Calculated properties

Crystal; Space group; System; Method; Remark; Result
potassium calcium lead iodide K2CaPbI6; Fm-3m, #225; -; SCAN; -; calculated VBM–CBM gap 3.3 eV
chromium manganese iodide CrMn2I6; C2/m, #12; -0.5% (001) biaxial strain; rev-vdW-DF2; -; "maximum site-projected spin moment 4.324 μ_B; energy difference ΔE with respect to the unstrained lattice 0.331 meV atom⁻¹; mean in-plane stress (negative in compression) -0.298 GPa"
Ba-La-Ir compound BaLa2Ir; R-3m, #166; +0.5% (0001) biaxial strain; PET-OMat-S (machine-learned potential); -; cell volume per atom 41 Å³ per atom
iron palladium selenide FePd2Se2; Ibam, #72; -0.8% [010] uniaxial strain; HSE06; -; calculated VBM–CBM gap 0.0 eV
Ru2P2SeS; P-1, #2; P-1 ordering, 57% unlike pairs; revTPSS; doubtful: it includes the strain energy of another functional's geometry; relative energy taking the P-1 atomic ordering with 36% unlike-species pairs as zero 4.540 meV atom⁻¹
Co-Ag compound Co4Ag3; R-3m, #166; -1.5% [11-20] uniaxial strain; PBEsol; -; total magnetic moment per atom 1.0 μ_B/atom
KAsN2; Fd-3m; -; PET-OMAD-S (machine-learned potential); -; cell volume per atom 17 Å³ per atom
Pb2Sn2S3Te; Cm, #8; -; r2SCAN; -; heat of formation -0.5 eV/atom
BaAgPS4; I-4, #82; -; PBEsol; doubtful: it relaxed to a cell whose proportions differ from the given one's by over 8%; average electron effective mass 2.04 mₑ
Sc2GeO5; C2/c, #15; +2% strain along [010], no Poisson relaxation; HSE06; -; calculated minimum vertical band gap 6.048 eV
D03 Cu3Sn; -; at a pressure of 16 GPa; PBEsol; -; "electronic DOS in a window of about ±0.2 eV centered on the Fermi energy 0.193 states/eV per atom; Fermi-surface average of vF 13.06 10⁵ m/s"
titanium tungsten oxide TiWO5; Amm2, #38; -1% (010) biaxial strain; PBEsol; -; calculated VBM–CBM gap 0.0 eV
Ca-Cr-Rh compound CaCrRh2; P4/mmm, #123; at a pressure of 9 GPa; LDA; -; total magnetic moment per atom 0.0 μ_B/atom
ZnS (zinc(II) sulfide); Pm-3m, #221; -; HSE06; -; "electronic DOS in a window of about ±0.2 eV centered on the Fermi energy 0.381 states/eV per atom; Fermi-surface average of vF 7.879 10⁵ m/s"
NbAg; P4/mmm; -; r2SCAN-L; -; "electronic DOS in a window of about ±0.2 eV centered on the Fermi energy 0.972 states/eV per atom; Fermi-surface average of vF 5.133 10⁵ m/s"
ThCu2Sb2; P-3m1; -; PBEsol; -; heat of formation -0.4 eV/atom
vanadium telluride V5Te4; I4/m, #87; at a pressure of 3 GPa; PBEsol+DMFT; -; "maximum long-time d-shell magnetic moment in the paramagnetic phase 1.631 μ_B; largest instantaneous d-electron local moment 2.448 μ_B; ratio of the quasiparticle effective mass to the band mass 3.363"
cobalt copper selenide Co4CuSe8; F-43m, #216; -; WC; -; electronic DOS in a window of about ±0.4 eV centered on the Fermi energy 0.574 states/eV per atom
KGdTe2; R-3m; +1% uniaxial strain along [1-100]; PBEsol; doubtful: the result may have an error that comes from the set-up or the analysis; direction-averaged hole mass mh (harmonic mean) 0.296 mₑ
tin tungsten oxide SnWO5; C2, #5; +3% [010] uniaxial strain; HSE06; -; calculated VBM–CBM gap 3.9 eV
Cr-Rh-Pt-Pd compound CrRhPtPd; P4mm, #99; -; r2SCAN; -; "a 2.714 Å; length of lattice vector c 7.735 Å; ρ 13.30 g/cm3; mean nearest-neighbor separation 2.653 Å; shortest bond length from Pd to its first coordination sphere 2.714 Å; d_max from Pd to its first coordination shell 2.839 Å"
chromium nickel fluoride CrNiF6; R-3, #148; -; PBEsol; -; cell volume per atom 11 Å³ per atom
Sc6N; P-31m; on the lattice of Sc6O; TASK; -; calculated VBM–CBM gap 0.0 eV
Cs-K-Cd-Pb compound CsKCdPb; Ama2, #40; -; HSE06; -; heat of formation -0.2 eV/atom